Simulation summary

Calculations on the reaction MoCl4* + H* → MoCl3* + HCl* on Si-terminated Mo3Si(110) with rev-vdW-DF2 (remark: the saddle is only one stage's, and another may be higher; DFT didn't follow the whole path) yield a length of the breaking Mo-Cl bond in the transition state of 2.62 Å, a Cl···H distance in the TS geometry (bond making) of 1.52 Å, a magnitude of the imaginary frequency at the transition state in the rigid-slab approximation of 783 1/cm, a Q_ads^TS (Bader, net) of -1.11 e and a ZPE(TS) − ZPE(reactant state) of -0.11 eV.
With CCSD(T)//ωB97X-D3(BJ), we obtain for the gas-phase dissociative ionization e⁻ + PhOMe → OPh + CH3⁺ + 2 e⁻ (parent molecule: anisole) a thermochemical threshold at 0 K of 12.57 eV.
Calculations on the dissociation of CH3CH2CH2* into CH3CH2CH* and H* on Si-terminated hexagonal MoSi2(10-11) with r2SCAN+rVV10//rev-vdW-DF2 (remark: the same calculation in rev-vdW-DF2 missed its lab check) yield a reaction barrier measured from the adsorbed reactant of 0.82 eV.
With HSE06, we obtain for Al0.67Sc0.33N (wurtzite), Zn content 4.17% and Si content 4.17% of cation sites (stress-free, one quasi-random Al28Sc16Si2Zn2N48 cell) (remark: the same calculation in r2SCAN+rVV10 missed its lab check) an ordinary component of the high-frequency dielectric tensor, E ⊥ c of 4.79 and an ε_zz^∞ (z ∥ c) of 5.02.
With scalar-relativistic PBE0, we obtain for a neutral Pd atom interacting with a neutral Hg atom in vacuum (lowest electronic state found, head-on collision, by centre-of-mass energy) (remark: not checked against measurements) a distance of closest approach at 1 eV of 2.117 Å, a distance of closest approach at 3 eV of 1.983 Å, a distance of closest approach at 10 eV of 1.771 Å, a distance of closest approach at 30 eV of 1.537 Å, a distance of closest approach at 100 eV of 1.255 Å and a distance of closest approach at 300 eV of 0.998 Å.
Calculations on interstitial W in monoclinic HfO2 [P21/c] (charge +3, spin 1/2, about C1 symmetry, nucleus: O with 1 W at 2.05 Å and 3 Hf at 2.17 to 2.19 Å, 2.05 Å from the atom with the most spin) with HSE06 yield a ¹⁷O principal hyperfine coupling constant (smallest in magnitude) of 3.94 MHz, a principal component of A(¹⁷O) with the second-largest magnitude of 8.44 MHz, a principal component of A(¹⁷O) with the largest absolute value of -16.8 MHz and an A_iso^core(¹⁷O) of 3.75 MHz.
Calculations on the gas-phase reaction SbH2(NHMe) → SbH3 + HN=CH2 with ωB97M(2)//PBE0-D3(BJ) (remark: not checked against measurements) yield a molar enthalpy of reaction, Δ_rH_m, at 298 K of 87.7 kJ/mol.
With r2SCAN+rVV10, we obtain for an N atom (in N2; bonded to N, and to Mo of the surface) of reacted N2O (split into N2 (on Mo) and O (on Mo)) on Mo(110) surface with a 1/2 ML (2×1) oxygen overlayer in threefold sites (coverage 0.89 per nm²) (remark: other products may be lower) an internuclear distance of the nitrogen-nitrogen bond of 1.11 Å, a d(N–Mo_surf) of 2.15 Å and a height above the topmost non-hydrogen atom of the adsorbate-free surface of 1.0 Å.
Calculations on the gas-phase reaction AuCl(OH2) → AuCl + H2O with a collision-limit estimate on r2SCAN-D4//PBE0-D3(BJ) (remark: not checked against measurements) yield a log10 of the upper limit to the high-pressure-limit rate constant (s⁻¹) at 200 °C of 3.3, a log10 of the upper limit to the high-pressure-limit rate constant (s⁻¹) at 300 °C of 5.6 and a log10 of the upper limit to the high-pressure-limit rate constant (s⁻¹) at 400 °C of 7.2.
Calculations on the reaction O-H* + Hf(NEtMe)4 → O-Hf(NEtMe)3* + HNEtMe (first ligand exchange) on hydroxylated α-Al2O3 substrate, (0001) face, bridging OH site density 15.3 nm⁻² (1.37 nm² cell) with r2SCAN+rVV10 (remark: not checked against measurements; includes a rearrangement after desorption; other bonds change too) yield an energy required to desorb the gaseous product of -0.96 eV.
With HSE06 on r2SCAN geometries, we obtain for an O atom (bonded to 1 Ga and 3 Zn; 3.90 Å from the defect) at interstitial H (charge +1; as a hydroxyl; nearest metals Ga at 2.4 Å, In at 2.6 Å, In at 2.6 Å, Zn at 2.7 Å and Zn at 2.9 Å) in amorphous InGaZnO_x (In/Ga/Zn molar ratio 1/3/6) (remark: such values missed their lab check; a learned potential made the glass) an electric quadrupole coupling constant C_Q of the O-17 nucleus of -1.14 MHz.
Calculations on the gas-phase reaction Si(NHMe)(OMe)3 → Si(OMe)3 + NHMe with a collision-limit estimate on PBE0-D3(BJ) (remark: not checked against measurements) yield a log10 of the upper limit to the high-pressure-limit rate constant (s⁻¹) at 200 °C of -28.3, a log10 of the upper limit to the high-pressure-limit rate constant (s⁻¹) at 300 °C of -20.0 and a log10 of the upper limit to the high-pressure-limit rate constant (s⁻¹) at 400 °C of -14.1.